{"compound": "potassium sodium lead bromide KNaPb2Br6", "space_group": "R3, no. 146", "system": "+2.4% uniaxial strain along [1-100]", "method": "r²SCAN+rVV10", "energy relative to the unstrained structure [meV atom⁻¹]": 0.696, "uniaxial stress σ (positive in tension) [GPa]": 0.273}
{"compound": "scandium indium aluminum nitride ScInAl2N4", "space_group": "P2/m, no. 10", "system": "-1% biaxial strain in the (001) plane", "method": "OFR2", "energy relative to the unstrained structure [meV atom⁻¹]": 3.637, "avg. in-plane stress (+ = tension) [GPa]": -5.567}
{"compound": "H2S3SeY2", "space_group": "Pm, no. 6", "system": "+1.5% uniaxial strain along [010], other dimensions held", "method": "vdW-DF3-opt1", "energy relative to the unstrained structure [meV atom⁻¹]": 1.074, "uniaxial stress σ (positive in tension) [GPa]": 1.154}
{"compound": "intermetallic HfZr5Rh4Cu2", "space_group": "I4mm, no. 107", "system": "+3% biaxial strain in the (110) plane", "method": "PET-OMat-S (machine-learned potential)", "energy relative to the unstrained structure [meV atom⁻¹]": -0.877, "avg. in-plane stress (+ = tension) [GPa]": 0.083}
{"compound": "Cd3Zn4Se7", "space_group": "R3m", "system": "-1% biaxial strain in the (0001) plane", "method": "DFT-PBEsol", "energy relative to the unstrained structure [meV atom⁻¹]": 1.592, "avg. in-plane stress (+ = tension) [GPa]": -1.041}
{"compound": "C2InKO6", "space_group": "R-3, no. 148", "system": "+1.6% biaxial strain in the (0001) plane, other dimensions held", "method": "DFT-r2SCAN", "energy relative to the unstrained structure [meV atom⁻¹]": 3.472, "avg. in-plane stress (+ = tension) [GPa]": 2.554}
{"compound": "CdGeN2", "space_group": "I-42d", "system": "-0.8% biaxial strain in the (001) plane", "method": "DFT-PBEsol", "energy relative to the unstrained structure [meV atom⁻¹]": 0.934, "avg. in-plane stress (+ = tension) [GPa]": -1.373}
{"compound": "lead tin selenide PbSnSe2", "space_group": "P4/mmm, no. 123", "system": "-0.8% biaxial strain in the (001) plane", "method": "sX-LDA", "energy relative to the unstrained structure [meV atom⁻¹]": 1.846, "avg. in-plane stress (+ = tension) [GPa]": -1.291}
{"compound": "NiAs-type BaO", "system": "-1.2% uniaxial strain along [1-100]", "method": "rigid-ion Morse (force field)", "energy relative to the unstrained structure [meV atom⁻¹]": 0.453, "uniaxial stress σ (positive in tension) [GPa]": -0.573}
{"compound": "Ga2AlPAs2", "space_group": "P3m1", "system": "-0.75% biaxial strain in the (0001) plane", "method": "GFN1-xTB (tight binding)", "energy relative to the unstrained structure [meV atom⁻¹]": 1.065, "avg. in-plane stress (+ = tension) [GPa]": -1.011}
{"compound": "intermetallic Pd2CuSn", "space_group": "I4/mmm, no. 139", "system": "-3% biaxial strain in the (010) plane", "method": "DFT-PBEsol", "remark": "doubtful", "energy relative to the unstrained structure [meV atom⁻¹]": 12.23}
{"compound": "ScIn3GaN5", "space_group": "R3m", "system": "-0.75% biaxial strain in the (0001) plane", "method": "DFT-PBEsol", "energy relative to the unstrained structure [meV atom⁻¹]": 1.446, "avg. in-plane stress (+ = tension) [GPa]": -2.166}
{"compound": "Mo3SSe4Te", "space_group": "Cm, no. 8", "system": "-1.2% biaxial strain in the (100) plane", "method": "r²SCAN+D3(BJ)", "energy relative to the unstrained structure [meV atom⁻¹]": 2.242, "avg. in-plane stress (+ = tension) [GPa]": -1.476}
{"compound": "intermetallic Ru2Pt3", "space_group": "R-3m, no. 166", "system": "+2.4% biaxial strain in the (0001) plane", "method": "PET-OMat-S (machine-learned potential)", "energy relative to the unstrained structure [meV atom⁻¹]": 24.91, "avg. in-plane stress (+ = tension) [GPa]": 10.64}
{"compound": "potassium lithium thorium oxide K2Li2ThO4", "space_group": "C2/m, no. 12", "system": "-1.5% biaxial strain in the (001) plane", "method": "DFT-r2SCAN", "energy relative to the unstrained structure [meV atom⁻¹]": 1.944, "avg. in-plane stress (+ = tension) [GPa]": -1.113}
{"compound": "Al2AsIn3Sb4", "space_group": "R3m, no. 160", "system": "-1.5% biaxial strain in the (0001) plane", "method": "DFT-PBEsol", "energy relative to the unstrained structure [meV atom⁻¹]": 4.583, "avg. in-plane stress (+ = tension) [GPa]": -1.607}
{"compound": "wurtzite BeO", "space_group": "P63mc, no. 186", "system": "+5.4% shear strain between [11-20] and [0001]", "method": "DFT-PBEsol", "energy relative to the unstrained structure [meV atom⁻¹]": 8.579, "shear stress τ [GPa]": 7.359}
{"compound": "ZrO2", "space_group": "P42/nmc", "system": "+2% uniaxial strain along [001], other dimensions held", "method": "MS-B86bl", "energy relative to the unstrained structure [meV atom⁻¹]": 2.850, "uniaxial stress σ (positive in tension) [GPa]": 4.412}
{"compound": "lead cadmium telluride Pb3CdTe4", "space_group": "Pmmm, no. 47", "system": "+1% biaxial strain in the (001) plane", "method": "PET-OMAD-S (machine-learned potential)", "energy relative to the unstrained structure [meV atom⁻¹]": 1.437, "avg. in-plane stress (+ = tension) [GPa]": 0.709}
{"compound": "orthorhombic tridymite (O2Si)", "space_group": "C2221, no. 20", "system": "-3% uniaxial strain along [001]", "method": "Vashishta (force field)", "energy relative to the unstrained structure [meV atom⁻¹]": 1.730, "uniaxial stress σ (positive in tension) [GPa]": -1.344}
{"compound": "B3As2Sb", "space_group": "Imm2", "system": "+3% uniaxial strain along [010]", "method": "DFT (LDA)", "energy relative to the unstrained structure [meV atom⁻¹]": 10.75, "uniaxial stress σ (positive in tension) [GPa]": 7.657}
{"compound": "beryllium zinc selenide BeZnSe2", "space_group": "R3m, no. 160", "system": "+2% uniaxial strain along [0001]", "method": "MACE-MPA-0 (machine-learned potential)", "energy relative to the unstrained structure [meV atom⁻¹]": 2.949, "uniaxial stress σ (positive in tension) [GPa]": 2.274}
{"compound": "SSe7TiZr3", "space_group": "P3m1, no. 156", "system": "+0.5% biaxial strain in the (0001) plane", "method": "rVV10", "energy relative to the unstrained structure [meV atom⁻¹]": 0.439, "avg. in-plane stress (+ = tension) [GPa]": 0.600}
{"compound": "ScGaAl2N4", "space_group": "P3m1", "system": "-1.5% uniaxial strain along [0001], other dimensions held", "method": "mBEEF", "energy relative to the unstrained structure [meV atom⁻¹]": 2.824, "uniaxial stress σ (positive in tension) [GPa]": -4.906}
{"compound": "gallium aluminum phosphide GaAl2P3", "space_group": "I-4m2, no. 119", "system": "-1.2% uniaxial strain along [001]", "method": "MACE-MPA-0+D3(BJ) (machine-learned potential)", "energy relative to the unstrained structure [meV atom⁻¹]": 0.648, "uniaxial stress σ (positive in tension) [GPa]": -0.839}
{"compound": "intermetallic Ag8CuNi", "space_group": "Cmmm, no. 65", "system": "-3% biaxial strain in the (001) plane", "method": "EAM (force field)", "energy relative to the unstrained structure [meV atom⁻¹]": 10.39, "avg. in-plane stress (+ = tension) [GPa]": -3.708}
{"compound": "AlN", "space_group": "Fm-3m", "system": "+2.4% shear strain between [110] and [001]", "method": "DFT (LDA)", "energy relative to the unstrained structure [meV atom⁻¹]": 4.690, "shear stress τ [GPa]": 7.725}
{"compound": "Hg2Mg4SeTe5", "space_group": "P3m1", "system": "+1.6% uniaxial strain along [11-20], other dimensions held", "method": "PET-OMat-S (machine-learned potential)", "energy relative to the unstrained structure [meV atom⁻¹]": 1.395, "uniaxial stress σ (positive in tension) [GPa]": 0.812}
{"compound": "Ba2OsBiO6", "space_group": "R-3", "system": "-1.5% uniaxial strain along [1-100]", "method": "r²SCAN+D3(BJ)", "remark": "not the ground state; doubtful: the cells may differ in a second way, such as a distortion that only some of them made, so their differences needn't come from the stated change", "energy relative to the unstrained structure [meV atom⁻¹]": 0.033, "uniaxial stress σ (positive in tension) [GPa]": -0.323}
{"compound": "bcc Na", "system": "-1.5% biaxial strain in the (111) plane", "method": "DFT-PBEsol", "remark": "doubtful: the k-mesh, or the interpolation on it, may be too coarse", "energy relative to the unstrained structure [meV atom⁻¹]": 0.584}
{"compound": "B2PSb", "space_group": "R3m, no. 160", "system": "+3% biaxial strain in the (11-20) plane", "method": "DFT-PBEsol", "energy relative to the unstrained structure [meV atom⁻¹]": 25.03, "avg. in-plane stress (+ = tension) [GPa]": 8.766}
{"compound": "Cd3Hg2S4Te", "space_group": "Imm2, no. 44", "system": "+3% biaxial strain in the (100) plane", "method": "DFT (LDA)", "energy relative to the unstrained structure [meV atom⁻¹]": 12.56, "avg. in-plane stress (+ = tension) [GPa]": 2.563}